Al₂SiO₅ (amorphous), reaction Si-O + HCl → Si-Cl + H-O of one molecule with one Si-O bond, at one 1.59 Å bond picked as typical, with the attacked Si bonded to 4 O, and the leaving O to 1 Si and 1 Al at an angle of 143° to the bond, before the molecule comes | r2SCAN+rVV10 (remark: a learned potential made the glass) | QTAIM charge of the attacked Si center 3.26 e | Bader charge on the leaving O atom -1.62 e
OH on the unpassivated, W-terminated (0001) surface of WC, coverage 1.14 per nm², reacted: split into O (on W) and H (on W), 1 O-H bond opened | r2SCAN+rVV10 (remark: this method missed its lab check; other products may be lower) | adsorption energy with surface reaction, referenced to the gas-phase molecule (exothermic negative) -5.88 eV
GaF3(01-12) at its fivefold site, ligand transfer F* + SOCl2 → Cl* + SOFCl, which hands Cl to a top Ga atom (originally bonded to 5 F), 2.01 nm² cell | rev-vdW-DF2//r2SCAN+rVV10 (remark: not checked against measurements; the ligand ends on another atom) | E_rxn, isolated reactants to isolated products -0.22 eV | product desorption energy 0.20 eV
bare AlN(101̄0) surface, reaction WF6 → WF5* + F* (dissociative adsorption), periodic surface cell, 0.93 nm² | r2SCAN+rVV10 (remark: this method missed its lab check on barriers; a lower path may exist) | activation energy from the adsorbed state 0.01 eV | ΔETS with reactants at infinite separation as reference -4.03 eV
monoclinic ZrO2 (space group P21/c), Tc on Zr's site, net spin 2 μB at charge -3 and 1 μB at charge -4, in a metastable form at charge -3 | r²SCAN (remark: one charge is never the lowest (negative U); such values missed their lab check) | Franck–Condon relaxation energy in charge state -3 after a vertical transition from charge state -4 1.36 eV
otherwise hydrogen-covered silicon (111) face, band of the bend of SiH bonded to two Cl and Si (2 modes per cell) at the reacting site after the step SiHCl3(g) → SiHCl2* + Cl* (at two neighbouring top atoms (bare Si and bare Si)), supercell cross-section 1.2 nm² | r2SCAN+rVV10 (remark: the product may have lower forms) | intensity-weighted band center in the harmonic approximation 770 cm^-1 | harmonic freq. (deuterated, H → D) 586 cm^-1
reactant complex of the gas-phase abstraction W((CH3)3CN)2(N(CH3)2)2 + OH → W((CH3)3CN)2(CH3NCH2)(N(CH3)2) + H2O, doublet state | r2SCAN-D4//ωB97X-D3(BJ) (remark: not checked against measurements) | H_rel (298 K, separated reactants as zero) -181.1 kJ mol⁻¹
bare Cu(111), Si atom (bonded to 3 F, and to Cu of the surface) of intact adsorbed SiF3, coverage 1.14 per nm² | r2SCAN ΔSCF on r2SCAN+rVV10 geometries (remark: its lab check passed, but had no case like this) | Si 2p3/2 core-level binding energy (CLBE, Fermi-level reference, aligned to one measured peak) 101.73 eV
Zr (space group P63/mmc), Pt migration by the vacancy mechanism, on Zr's site, paired with a vacancy of Zr | RPBE on r2SCAN geometries (remark: the same calculation in r2SCAN missed its lab check on differences between solutes) | intrinsic diffusion activation energy (equilibrium vacancies) 2.70 eV | Q at fixed vacancy concentration 0.65 eV
gaseous Co(MeCp)H, name: hydrido(methylcyclopentadienyl)cobalt | G0W0@ωB97X-D3(BJ)//ωB97X-D3(BJ) (remark: not checked against measurements) | IE of occupied level 19, numbered from the top with degenerate levels merged 13.8 eV | IE of occupied level 20, numbered from the top with degenerate levels merged 13.9 eV | IE of occupied level 21, numbered from the top with degenerate levels merged 14.1 eV | IE of occupied level 22, numbered from the top with degenerate levels merged 14.6 eV | IE of occupied level 23, numbered from the top with degenerate levels merged 14.7 eV | IE of occupied level 24, numbered from the top with degenerate levels merged 14.7 eV
bare monoclinic HfO2(001), C atom (bonded to 3 H and N; one of 2 alike) of intact adsorbed SiMe3(NMe2), coverage 0.95 per nm² | r2SCAN on r2SCAN+rVV10 geometries (remark: the surface is metastable, as it has a lower form; a bond of the surface opens) | atoms-in-molecules (AIM) charge on C in the ground state 0.24 e | C Bader charge (core-hole state, incl. hole charge) -0.83 e | Bader electrons gained by the adsorbate upon core-hole creation (overestimates the charge transfer) 0.13 | full span of initial-state C 1s XPS shifts within the set of like atoms (highest − lowest) 0.06 eV
Q³ α-cristobalite SiO₂(101) surface (4.9 SiOH nm⁻²), gain peak (mostly the O-H stretch of hydrogen-bonded OH bonded to Si; the higher in wavenumber of 2 such) in the infrared difference spectrum (after less before, reacting groups only, field normal to the surface, 20 cm-1 line width) of the step Hf-O-H* + InMe3 → Hf-O-InMe2* + CH4 (earlier: HfCl4 binds at O-H and loses Cl as HCl, then H2O replaces the grafted group's Cl with OH, releasing HCl (three times)), supercell cross-section 1.6 nm² | r2SCAN+rVV10 (remark: such values missed their lab check in r2SCAN+rVV10; the product may have lower forms) | ω_harm 3415 cm^-1
Ag interstitial in a-La₂O₃, most stable site in each amorphous cell, cell-averaged | DD-PBE0 on r2SCAN geometries (remark: not checked against measurements; a learned potential made the glass) | trap level Et − Ev (+/-) 3.25 eV
single W adatom on one pseudomorphic layer of Ru grown on Pt(111) | GGA-PBEsol (remark: not checked against measurements; the adatom is metastable, as it's lower once it enters or rearranges the surface; the added element's arrangement is assumed) | minimum activation energy for surface diffusion by hopping 0.475 eV | exchange-mechanism migration barrier of the adatom at the surface 0.829 eV
wurtzite GaN (space group P63mc), Mn on Ga's site next to S on N's site, net spin 3 μB at charge +2 and 4 μB at charge +1 | r²SCAN (remark: the pair isn't bound at some charges; such values missed their lab check) | spectral width of the emission at T = 0 K (e⁻ capture, initial q = +2) 0.41 eV
monoclinic As₂Se₃, Re atom occupying an As lattice site (ReAs), on the 4e position, coordinated by 3 Se at 2.43 Å on average, with μ_Re = 0 eV and μ_As = 0 eV relative to the elemental phases | r2SCAN+rVV10 with HSE06 band edges (remark: a lower state may be missing; not checked against measurements) | formation energy (EF = Eg/2) 2.14 eV
CaF2 (space group Fm-3m), vacancy of F, net spin 0 μB at charge +1 and 1 μB at charge 0 | DD-r2SCAN (remark: from an extrapolated curve; such barriers missed their lab check, and real ones can be far lower) | classical electron capture barrier at charge +1 from the configuration coordinate diagram 0.08 eV
an extra Rh atom in amorphous Ta2O5, charge +1, Fermi level at mid-gap, mean over cells' lowest sites | r2SCAN+rVV10 on r2SCAN geometries (remark: not checked against measurements; a learned potential made the glass) | insertion energy relative to bulk Rh 1.28 eV | incorporation energy relative to an isolated Rh atom -4.51 eV
gaseous GaC7H16N in the saturated vapor over solid Ga2(C5H10N)2(Me)4 (C5H10N has SMILES [NH-]C1CCCC1), molecular crystal, space group P21, hypothetical packing copied from the Al analogue | rev-vdW-DF2 (remark: this method missed its lab check on differences between like compounds; melting and decomposition are ignored; this method overstates metal-organics' vapor pressures, on average over tenfold; this functional's sublimation energies depend on the pseudopotentials) | molar fraction at a saturation vapour pressure of 1 Torr 0.00014
amorphous InGaZnO₄ surface model (OH coverage = 6.9 nm⁻²), band of the bend of OH bonded to two Zn (one mode per cell) at the reacting site before the step O-H* + MoO2Cl2 → O-MoO2Cl* + HCl, supercell cross-section 1.2 nm² | r2SCAN+rVV10 (remark: not checked against measurements; one small patch, and a learned potential made the glass) | IR intensity per cell with the field normal to the surface 1.8 km/mol
amorphous In-Ga-Zn oxide (In:Ga:Zn = 1:1:2), Ga atom (neighbours O at 1.83, 1.84 and 1.84 Å; H at 1.63 Å; nearest metal Zn at 3.10 Å; 1.63 Å from the defect) at an O vacancy holding one H (charge +1; as H on metal; the missing O was bonded to 2 Ga and 1 Zn; nearest metals Ga at 1.8 Å, Zn at 2.2 Å, Ga at 2.9 Å, Zn at 3.1 Å and Zn at 3.2 Å) | r2SCAN ΔSCF (remark: not checked against measurements; a learned potential made the glass; includes a lasting rearrangement of the glass; without the cell's charged background, about 0.2 eV higher per unit of positive charge) | Ga 2p binding energy relative to the average for gallium in the defect-free film 0.24 eV
amorphous Ga-Zn oxide (Ga:Zn = 1:1), Ga atom (bonded to 4 O at 1.84 to 1.89 Å), defect-free, quenched sample 3 | r²SCAN (remark: such values missed their lab check; a learned potential made the glass) | ⁷¹Ga NMR quadrupolar coupling parameter C_Q 10.8 MHz | ηQ 0.85
gas-phase oxidative-addition pathway from RhH(CO)₃ + N₂H₄ to RhH(NH₂)₂(CO)₃ | ωB97X-D3(BJ) | 298 K reaction entropy at 1 bar -151.2 J/(mol K) | ΣZPE(products) − ΣZPE(reactants) 0.9 kJ mol⁻¹
an O vacancy near the interface of SiO2 on the polar faces of 4H-SiC, 3.1 Å into the amorphous SiO2 from interface 1, the Si face, (0001), of 4H-SiC against SiO2, total charge 0, reaction: Si-Si + a free H atom → Si• + H-Si, or a bridge of H | r2SCAN+rVV10 + transition-state theory with a kT/h prefactor (remark: one path at one site in one model; not checked against measurements) | log10 of the ZPE-corrected reverse rate constant in s⁻¹ at 125 °C -10.4 | log10 of the ZPE-corrected reverse rate constant in s⁻¹ at 400 °C -0.7
Si at the Σ11(113)[11̄0] STGB in bcc W, boundary loaded with 1.0 solute atoms per nm² | RPBE (remark: the same calculation in r2SCAN missed its lab check) | impurity segregation energy at its preferred segregation site, relative to its preferred site in bulk tungsten (negative if bound) -1.71 eV
reaction 3 Mo(C6H6)2(g) + SiHCl3(g) + H2(g) → Mo3Si(s) + 6 C6H6(g) + 3 HCl(g) | ωB97M(2) with measured sublimation enthalpies and rev-vdW-DF2's formation energy of the solid (remark: the same calculation in ωB97M-V missed its lab check) | enthalpy change of the reaction at 298 K -2.88 eV
MFM capacitor at 0 V (ferroelectric: Pca21 Hf₀.₅Zr₀.₅O₂ (111), both electrodes: Rh (111)), 6 cation planes thick, ordered alloy, fcc Rh strained to fit the film, abrupt single-domain model, polarization counted from cubic fluorite, with 1/2 O removed and 1/2 N added for each outermost cation at its top interface, polarized toward the top interface | HSE06 band edges on the r2SCAN+rVV10 line-up (remark: this method missed its lab check) | n-type SBH (polarization away from the interface) 2.41 eV | electron barrier height for polarization directed toward the interface 2.14 eV | depth of the valence-band maximum below the electrode Fermi level (P away from the interface) 3.34 eV | p-type SBH (polarization into the interface) 3.61 eV
Cl/GaAs(110) (single adatom, bare surface) | transition-state theory on HSE06//r2SCAN+rVV10 with r2SCAN+rVV10's prefactor (remark: the same calculation in r2SCAN+rVV10 missed its lab check on barriers; the program warned about an electronic state) | surface-diffusion hop rate per path, lowest-barrier direction, 25 °C 1400 s⁻¹ | surface-diffusion hop rate per path, lowest-barrier direction, 100 °C 100000 s⁻¹ | surface-diffusion hop rate per path, lowest-barrier direction, 250 °C 1.4e+07 s⁻¹ | surface-diffusion hop rate per path, lowest-barrier direction, 400 °C 2.2e+08 s⁻¹
Ge, N-In pair (NGe–InGe), at the measured lattice, charge -1, spin 1/2, about C3v symmetry, nucleus: N with 3 Ge at 2.05 to 2.06 Å and 1 In at 2.32 Å, part of the defect, 2.05 Å from the atom with the most spin | HSE06 (remark: the cell is far too small for this state; sensitive to the k-mesh) | Np↑ − Np↓ in the atom's PAW sphere -0.004 electrons
gas-phase ligand-exchange reaction TiBr₄ + TiCl₄ → TiBr₃Cl + TiBrCl₃ | ωB97X-D3(BJ) | 298 K reaction entropy at 1 bar 24.8 J/(mol K) | ΣZPE(products) − ΣZPE(reactants) 0.1 kJ mol⁻¹
amorphous mixed oxide of indium, gallium and zinc in the atomic proportions 1:2:1, Ga atom (bonded to 4 O; 3.33 Å from the defect) at an O vacancy (charge +2; the missing O was bonded to 2 In, 1 Ga and 1 Zn; nearest metals Ga at 2.1 Å, In at 2.3 Å, Zn at 2.6 Å, In at 3.1 Å and Zn at 3.3 Å) | HSE06 on r2SCAN geometries (remark: such values missed their lab check; a learned potential made the glass) | ⁷¹Ga NMR quadrupolar coupling parameter C_Q 14.5 MHz
reaction 5 TiCpCl3(g) + 3 SiCl4(g) + 16 H2(g) → Ti5Si3(s) + 5 CpH(g) + 27 HCl(g) | rev-vdW-DF2 (remark: this method missed its lab check, putting depositions too far uphill) | ΔEel for the reaction 26.93 eV | Gibbs free energy change at 200 °C for gaseous reactants and products each at 1 bar 20.83 eV | Gibbs free energy change at 300 °C for gaseous reactants and products each at 1 bar 19.52 eV | Gibbs free energy change at 400 °C for gaseous reactants and products each at 1 bar 18.24 eV